With vdW-DF2, we obtain for a (111)-oriented surface of Ba2OsH6 [Fm-3m] (film thickness 18.4 Å) (remark: doubtful: the pseudopotential, basis or grid may have caused an error) a calculated Eg (direct) of 1.958 eV.